Computed values

Formula; Symmetry; System; Method; Remark; Result
Ag; Im-3m; at 10 GPa; GGA-PBEsol; -; "electronic density of states near the Fermi level (within about 0.2 eV) 0.264 states/eV per atom; average Fermi velocity 14.14 10⁵ m/s"
Sr₂Fe₂OSe₂F₂; I4/mmm, No. 139; spin polarisation off; r²SCAN; -; "electronic density of states near the Fermi level (within about 0.2 eV) 0.929 states/eV per atom; energy relative to the ferromagnetically initialized state 1543 meV per Fe atom"
Zn4S2SeTe; I-42m; -; Stillinger-Weber (force field); -; volume 22.8 A^3/atom
rutile-type iridium dioxide; -; applied [100]–[001] shear of +2.25%; r²SCAN; -; "electronic density of states near the Fermi level (within about 0.2 eV) 0.474 states/eV per atom; E_strain 1.952 meV/atom; shear stress τ 2.622 GPa"
CoGe2; I4/mcm; -; vdW-DF3-opt2; -; electronic density of states near the Fermi level (within about 0.2 eV) 0.429 states/eV per atom
cation-ordered rock-salt trilithium niobate; -; -; GGA-PBEsol; -; "Hill-averaged shear modulus GH 62.10 GPa; E_Hill 154.5 GPa; c11 152.5 GPa; c12 74.82 GPa; c44 85.05 GPa"
TiSiC₂; R3m, No. 160; -; GGA-PBEsol; -; ΔHf -0.14 eV atom⁻¹
Ta₃Os; Pm-3n, No. 223; +1.5% uniaxial deformation along [110], cell otherwise fixed; MS2; -; electronic density of states near the Fermi level (within about 0.2 eV) 0.593 states/eV per atom
CrNi₆Sb; P4/mmm, No. 123; ε_[110] = +0.8%, uniaxial; GGA-PBEsol; -; average transverse strain -0.246 %
La₂Au₃Al₄Ge; P-4m2, No. 115; -; PET-OMat-S (machine-learned potential); -; volume 21.0 A^3/atom
C₁₈H₁₀Cl₂N₂O₄; P2₁/c, No. 14; pressure: 6 GPa; rVV10; -; lowest optical phonon frequency at Γ (imaginary shown as negative) 54.85 cm^-1
Cs₃Rb₂CuBiSb; R3m, No. 160; -; BEEF-vdW; -; calculated band gap 0.56 eV
C₃H₅AuClN; P2₁/m, No. 11; -; r2SCAN+D3(BJ); doubtful; electron effective mass 2.34 m_e
CaAg₆Sn₂; P4/mmm, No. 123; -; r²SCAN; -; bulk modulus 71 GPa
BaIn6Si2; P4/mmm; -; r²SCAN; -; volume 26.0 A^3/atom
NpOs₂Si₂; I4/mmm, No. 139; -; DFT-LDA; -; "electronic density of states near the Fermi level (within about 0.2 eV) 2.269 states/eV per atom; spin polarization around the Fermi energy 74.30 %; largest atomic spin magnetic moment 3.176 μB"